ilmenite-type MnNiO3: theory against experiment

Lattice constant c
- calculated, HSE06: 13.62 Å
- calculated, PBEsol: 13.35 Å
- calculated, r2SCAN: 13.52 Å
- calculated, PBE: 13.59 Å
- lab: 13.59 Å (ilmenite, 298 K)
- lab: 13.601 Å (ilmenite, 298 K)
- lab: 13.582 Å (ilmenite)

Net moment
- calculated, r2SCAN+SOC: 0.2 μB/atom
- calculated, optB88-vdW+U: 0.2 μB/atom
- calculated, PBEsol+U: 0.2 μB/atom
- calculated, vdW-DF-cx: 0.2 μB/atom
- calculated, r2SCAN: 0.2 μB/atom
- calculated, PBEsol: 0.2 μB/atom
- calculated, LDA: 0.195 μB/atom
- calculated, r2SCAN+U+rVV10: 0.2 μB/atom
- calculated, r2SCANh: 0.2 μB/atom
- calculated, MS1: 0.2 μB/atom
- calculated, PBEsol+SOC: 0.2 μB/atom
- calculated, PBE: 0.2 μB/atom
- calculated, r2SCAN+U: 0.2 μB/atom
- calculated, HSE06: 0.2 μB/atom
- lab: 0.14 μB (saturation moment per atom, ilmenite, approximate, per formula unit)

Lattice constant a
- calculated, PBEsol: 4.839 Å
- calculated, HSE06: 4.884 Å
- calculated, PBE: 4.909 Å
- calculated, r2SCAN: 4.88 Å
- lab: 4.905 Å (ilmenite, 298 K)
- lab: 4.901 Å (ilmenite, 298 K)
- lab: 4.905 Å (ilmenite)